Computed values

When SiC2N4(111) (Pn-3m)/RbYS2(10-14) (R-3m) is calculated with r²SCAN+rVV10 with HSE06 band edges, the valence-band offset (SiC2N4 minus RbYS2) is -1.20 eV and the conduction-band offset (SiC2N4 minus RbYS2) is 1.14 eV.
We ran r²SCAN with HSE06 band edges on Lu3Si5 in contact with AlGaSb2(110) (remark: this method failed a lab check: a barrier's change between two contacts on one III–V crystal; this method failed a lab check: a barrier's change between two nitrides or other such compounds on Si or Ge) and found that its ΦBn is 0.371 eV and its ΦBp is 0.477 eV.
When Zr2MoPd intermetallic in P4/mmm is calculated with r2SCAN, the ΔHf is -0.41 eV per atom.
When a CuPd(110) coating on Si-terminated La2SiO5(010) is calculated with r²SCAN+rVV10 with HSE06 band edges, the ΦBn is 2.58 eV.
We ran r²SCAN+rVV10 with HSE06 band edges on BaF2(111) (Fm-3m)/BiGaO3(001) (Pcca) and found that its valence-band offset (BaF2 minus BiGaO3) is -2.65 eV and its conduction-band offset (BaF2 minus BiGaO3) is 3.25 eV.
When R-3m NaTmS2(10-14) on Fm-3m CaF2(110), fit 2 is calculated with r²SCAN+rVV10, the work per unit area to separate the interface into two free surfaces is 0.979 J/m^2, the minimum interfacial distance is 2.23 Å and the interfacial dipole energy is 1.77 eV.
We ran r²SCAN+rVV10 on monolayer CaI2 stacked on monolayer GaS and found that its E_bind is 9.47 meV/Å^2, its vdW gap width is 3.66 Å and its interface dipole potential step is -0.0280 eV.
We ran r²SCAN+rVV10 with HSE06 band edges on monolayer MoSi2N4 stacked on monolayer SnSb2Te4 (remark: this method failed a lab check: barrier for holes) and found that its valence-band offset (SnSb2Te4 minus MoSi2N4) is 1.01 eV.
We ran r²SCAN+rVV10 with HSE06 band edges on a Ga(010) coating on KCl(001) and found that its ΦBn is 3.73 eV.
We ran r²SCAN+rVV10 on the MoB2(10-14) (R-3m)/Cu(111) (Fm-3m) interface, fit 2 and found that its work per unit area to separate the interface into two free surfaces is 3.20 J/m^2, its minimum interfacial distance is 2.05 Å and its contact potential difference Φ(MoB2) − Φ(Cu) is -0.0569 eV.
When Fm-3m KI(100) on P2/c ZnWO4(110), fit 2 is calculated with r²SCAN+rVV10, the work per unit area to separate the interface into two free surfaces is 0.533 J/m^2, the minimum interfacial distance is 2.61 Å and the interfacial dipole energy is -2.12 eV.
We ran r²SCAN+rVV10 on P6/mmm MgB2(0001) on P-1 HfZrO4(001) [baddeleyite (001)] and found that its minimum interfacial distance is 1.48 Å and its interfacial dipole energy is 1.25 eV.
When I4/mcm Mo5Ge3(110) on P21/c HfO2(10-1) is calculated with r²SCAN+rVV10 (remark: this method failed a lab check: work of separation), the work per unit area to separate the interface into two free surfaces is 1.71 J/m^2.
When Cd2Ge2As3N in C2 is calculated with r2SCAN, the density ρ is 5.85 g/cm^3, the E_hull (compound itself excluded from the hull) is 115 meV/atom, the cohesive energy Ec is 2.96 eV per atom and the total DOS at the Fermi energy is 0.00 per eV per atom.
When the TiSi2(010) (Cmcm)/AlGaAs2(001) (P-4m2) [zincblende (100)] interface is calculated with r²SCAN+rVV10, the minimum interfacial distance is 2.53 Å and the interfacial dipole energy is -0.696 eV.
We ran HSE06 + SOC on GaAs0.0625Sb0.9375/Al0.8125Ga0.1875Sb on GaSb(001) and found that its conduction-band offset (Al0.8125Ga0.1875Sb minus GaAs0.0625Sb0.9375) is 0.520 eV, its valence-band offset (GaAs0.0625Sb0.9375 minus Al0.8125Ga0.1875Sb) is 0.352 eV, its calculated band gap of GaAs0.0625Sb0.9375 is 0.500 eV and its calculated band gap of Al0.8125Ga0.1875Sb is 1.37 eV.